At the r²SCAN level, tetragonal K2TlGaO4 (I-4, no. 82) shows a total magnetic moment per atom of 0.00 μB per atom.